formula & symmetry & case & functional & result & observed \\
\hline
CsTh2Pa2As5 & R-3m & (0001) surface & DFT (PBE) & surface energy 0.3 J/m2 & - \\
chalcopyrite copper aluminum telluride & - & - & HSE06 hybrid DFT & theoretical band gap 2.3 eV & band gap 2.06 eV \\
Y4Sn2C & I4/mmm & - & r2SCAN meta-GGA & density 5.49 g/cm³; energy above competing phases -13 meV/atom; cohesive energy 5.21 eV/atom; states at Fermi level 0.06 per eV per atom & - \\
Ba3Nd8CdPd4O20 & I4 & - & r2SCAN meta-GGA & density 7.46 g/cm³; energy above competing phases 53 meV/atom & - \\